Calculated properties

At the r2SCAN meta-GGA level, Y₄Co₁₆B₃C (space group P-6m2) shows a site moments (C) of -0.03 μB. At the r2SCAN meta-GGA level, BaEuZr2O6 (space group P4/mmm) shows a site moments (Eu) of 6.87 μB. At the r2SCAN meta-GGA level, Ra₂ScIrO₆ (space group Fm-3m) shows a site moments (Ir) of 0.81 μB and a site moments (O) of 0.14 μB. At the r²SCAN+rVV10 level, RbPuGeS3 (space group P21/m) shows a site moments (Pu) of 4.70 μB. At the r2SCAN meta-GGA level, Ba2MgIn (space group Imm2) shows a site moments (In) of -0.04 μB. At the r2SCAN meta-GGA level, Sc4CoAl3 (space group P4/mmm) shows a site moments (Co) of 1.47 μB. At the r2SCAN meta-GGA level, SrLaRh₂O₆ (space group Imm2) shows a site moments (Rh) of 0.28 μB. At the r2SCAN meta-GGA level, Rb₂KAcF₈ (space group I-4m2) shows a site moments (F) of 0.26 μB. At the r2SCAN meta-GGA level, Nb₂Rh₃In₂ (space group R-3m) shows a site moments (Nb) of 0.20 μB. According to r2SCAN meta-GGA, La₅MgAl₄ (space group P4/mmm) has a site moments (Mg) of 0.05 μB. At the r2SCAN meta-GGA level, Sc₅Ge₂Se₂ (space group Cmce) shows a site moments (Ge) of -0.04 μB. At the r2SCAN meta-GGA level, ZrNi₈Zn₃ (space group P3m1) shows a site moments (Zr) of -0.06 μB. At the r2SCAN meta-GGA level, Fe₃Ni (space group P4/mmm) shows a site moments (Ni) of 0.77 μB. According to r²SCAN+U, Ba₂NiIr₃O₁₂ (space group C2/m) has a site moments (Ni) of -0.24 μB. At the r2SCAN meta-GGA level, CrMnRuSi (space group F-43m) shows a site moments (Cr) of -2.48 μB, a site moments (Mn) of 3.44 μB, a site moments (Ru) of 0.12 μB and a site moments (Si) of 0.05 μB. At the r2SCAN meta-GGA level, V3Mn4Fe (space group P4/mmm) shows a site moments (Fe) of 3.04 μB.